First-principles data

r²SCAN+rVV10 run on Ca1 Hf1 Pt1 [P4/nmm, #129] finished: magnetic moment = 0.00 μB per atom
DFT (r2SCAN) run on Hf3 N8 Zr5 [P-6m2, #187] finished: magnetic moment = 0.00 μB per atom
DFT (r2SCAN) run on rock-salt ThGe finished: magnetic moment = 0.00 μB per atom
DFT (r2SCAN) run on Zr6MoZn5 [Cmmm] finished: magnetic moment = 0.00 μB per atom
r²SCAN+rVV10 run on SrCuSF [P4/nmm] finished: magnetic moment = 0.00 μB per atom
DFT (r2SCAN) run on Cu6 Se8 Sn1 W1 [F-43m, #216] finished: magnetic moment = 0.00 μB per atom
DFT (r2SCAN) run on As1 Li1 Pr1 [P4/nmm, #129] (remark: 4f moments left out) finished: magnetic moment = 0.00 μB per atom
r²SCAN+rVV10 run on Sr3Ge2As4 [P21/c] finished: magnetic moment = 0.00 μB per atom
r²SCAN+U run on As2 Co2 O8 Sr1 [P-3, #147] finished: magnetic moment = 0.00 μB per atom
r²SCAN+U run on Al1 Mo1 O3 [P21/m, #11] finished: magnetic moment = 0.00 μB per atom
hybrid DFT (HSE06) run on Ga1 Nd3 Te2 [Immm, #71] (remark: 4f moments left out) finished: magnetic moment = 0.00 μB per atom
DFT (r2SCAN) run on perovskite CdSnO3 finished: magnetic moment = 0.00 μB per atom